| Compound | System | Functional | Remark | log₁₀(r(oxidised Cu)/r(SiO₂)), T = 250 °C | log₁₀(r(oxidised Cu)/r(SiO₂)), T = 400 °C | log₁₀(r(oxidised Cu)/r(SiO₂)), T = 550 °C |
|---|---|---|---|---|---|---|
| Cu2O(100) with 5.6 bridging OH per nm² (a model of copper's native oxide) versus amorphous SiO2 with 4.1 OH per nm² | initial uptake of WCl5 with no inhibitor, precursor at 10 Pa | transition-state theory on optB88-vdW//r²SCAN+rVV10 (no better than guessing on published processes) | r2SCAN+rVV10 missed its lab check on sticking probabilities; first steps on ideal surfaces, not a film's selectivity; one patch of a glass that a learned potential made; the slab has a lower form; this approach missed its lab check on selectivity | 0.1 | 0.7 | 1.2 |